DFT results

[r2SCAN] FeMoN2 (P63/mmc), (10-10) surface, ending in N over FeMo: directionally averaged tensile surface stress = 4.0 N/m
[r²SCAN with HSE06 band edges] Al₂GaN₃ (#8), vacant Ga site, 2a position (0.33, 0, 0.66), optimal growth conditions for forming this defect: formation energy at the VBM for charge state +3 = 4.34 eV, formation energy at the VBM for charge state +2 = 5.68 eV, formation energy at the VBM for charge state 0 = 7.09 eV, formation energy at the VBM for charge state -1 = 9.08 eV, formation energy at the VBM for charge state -2 = 11.42 eV, formation energy at the VBM for charge state -3 = 14.54 eV
[r²SCAN with HSE06 band edges] Al₂BeSiN₄ (#121), Tm on the Al site, under the most favorable growth conditions for the defect: defect formation energy at mid-gap = 2.88 eV
[r2SCAN] HfZrO4 (Pc), Ga on Hf's site next to Mg on Hf's site, an ordered alloy: metastable (-2/-3) triple acceptor level above the valence band = 0.48 eV
[DD-RSH-CAM] moly disulfide (MoS₂) (#194), F on the S site (remark: The perfect crystal gains by a distortion that a defect or a carrier set off in another calculation, so it is probably unstable at 0 K, and these numbers are for the undistorted form): (+1/0) donor level above the valence band = 0.62 eV, (+1/0) donor level below the conduction band = 1.21 eV
[r2SCAN] Sc6Zn5Sn (Cmmm), (010) surface, ending in Sc2ZnSn over Zn: vacuum work function = 4.2 eV
[r2SCAN] La₂N₂Te (#15), neutral vacant La site, La-rich chemical potentials: defect formation energy (no ionic relaxation) = 6.10 eV, Δμ_tot = 1 μ_B
[r2SCAN] hexagonal lanthanum sesquioxide, W diffusing interstitially, q=+2: migration energy in the (0 0 1) plane = 2.10 eV, 3D migration energy Em (upper bound) = 3.05 eV
[r2SCAN] (310) Ir₅NiMg₂B₂ surface (#127), half a plane of Ir termination above Ir and Mg: vacuum work function = 4.5 eV
[r2SCAN] (001) Al₂NiCo surface (#123), Ni termination above Al and, on the other side, Al termination above Co: average surface energy of the two slab faces = 2.52 J m-2, mean surface stress (fxx + fyy)/2 (tension positive) = 1.7 N/m
[r2SCAN] (110) melilite-type ZnBa₂Ge₂O₇ surface, Ba termination above 2 O and, on the other side, GeO termination above 2 O: average surface energy of the two slab faces = 0.96 J m-2, empty surface state depth below EC = 0.36 eV, mean surface stress (fxx + fyy)/2 (tension positive) = -0.2 N/m
[HSE06] hafnium oxysulfide (HfOS) (#198), (111)-oriented surface, 3 S termination above 3 Hf, from the bulk band edges: electron affinity = 3.6 eV
[HSE06] Ge3SeS2 (P21/m), F on S's site, site 2e at 0.95 0.25 0.61: (+1/-1) transition level above the valence band = 0.55 eV, (+1/-1) transition level below the conduction band = 0.35 eV
[r²SCAN+U] (001) Tutton salt Rb₂Mn(SO₄)₂·6H₂O surface, H (out of OH₂) termination above half a plane of H, OH (out of OH₂) and 2 O: local magnetic moment of the topmost Mn atoms = 4.28 μ_B
[r2SCAN] B2 BeCu, neutral vacant Be site, Be-rich chemical potentials: E_form = 1.1 eV
[r²SCAN+rVV10] In2Te3 (Cc), (110) surface, ending in half a plane of In over Te and, on the other side, ending in half a plane of In over Te, Te, In and In: average surface energy of the two slab faces = 0.41 J m-2, mean surface stress (fxx + fyy)/2 (tension positive) = 0.1 N/m